Simulation summary

zircon-type HfSiO$_{4}$, B replacing Si paired with B replacing Si (BSi–BSi), charge -1, spin 1/2, about C1 symmetry, nucleus: B with 4 O at 1.50 to 1.51 Å, part of the defect, 3.53 Å from the atom with the most spin | PBEsol on HSE06 geometries (remark: this charge is never the stable one) | ¹¹B Fermi contact term A$_{iso}$: -2.07 MHz | axial part b of the boron-11 hyperfine tensor (where A∥ = a + 2b): 0.39 MHz | boron-11 quadrupole coupling constant (QCC): -0.16 MHz | Voronoi atomic spin population ρ: -0.001 electrons
SiO2 on Si(001) under 1.5% biaxial compression, Si vacancy (charge -2; 2.1 Å into the Si from the interface; nearest its centre are Si at 1.4 Å, Si at 2.1 Å and Si at 2.1 Å) in a stack | PBEsol on HSE06 geometries (remark: atoms' shifts narrowly missed their lab check; one small model of the interface) | initial-state Si 2p binding energy shift due to the defect, for a single atom 3.2 Å from the defect centre: -0.45 eV | defect-induced Si 2p core-level binding energy shift (initial-state approximation, single atom at 3.5 Å from the defect centre, lower-valued of 2 groups there): -0.61 eV | initial-state Si 2p core-electron binding energy shift (ΔCEBE) induced by the defect on one atom lying 3.5 Å from its centre, the higher in value of 2 classes at that radius: -0.43 eV | initial-state Si 2p binding energy shift due to the defect, for a single atom 3.6 Å from the defect centre: -0.60 eV | average initial-state Si 2p BE shift due to the defect for 2 atoms 3.8 Å from its center: -0.70 eV | defect-induced Si 2p core-level binding energy shift (initial-state approximation, single atom at 3.9 Å from the defect centre, lower-valued of 2 groups there): -0.78 eV
amorphous indium gallium zinc oxide with an atomic ratio of In:Ga:Zn = 1:4:1, Zn atom (with a share of the trapped electrons; neighbours O at 1.95, 1.98 and 2.02 Å; nearest metal In at 2.63 Å; 2.2 Å from the defect) at an O vacancy holding one H (charge -1; as H on metal; the missing O was bonded to 1 In, 1 Ga and 1 Zn; nearest metals Ga at 1.7 Å, In at 2.0 Å, Zn at 2.2 Å, Ga at 3.2 Å and Ga at 3.7 Å) | r²SCAN ΔSCF (remark: not checked against measurements; a learned potential made the glass; metals trap two of the electrons, and in HSE06 such forms are almost never as stable as charge +1; without the cell's charged background, about 0.2 eV higher per unit of positive charge) | zinc 2p core-level binding energy minus its mean value in the film without defects: -0.02 eV
the reaction CH3OH* → CH3O* + H* on Mo(110) precovered with 1.7 C6H6 per nm², 1.75 nm² cell | rev-vdW-DF2 | d$_{TS}$(O-H), breaking bond: 1.17 Å | magnitude of the imaginary vibrational wavenumber at the saddle point, slab kept rigid: 995 cm⁻¹ | q$_{ads}$(TS), net Bader charge: -0.37 e | zero-point energy correction to the forward activation energy: -0.17 eV